First-principles data

compound; symmetry; functional; remark; ΔH_mix relative to Pt₅Ge (C2/m) and Pt₅Si (C2/m) [meV atom⁻¹]
triclinic Pt₁₀SiGe; P1̄; r2SCAN meta-GGA; doubtful: the cell and its end members may not have kept one structure; -2.715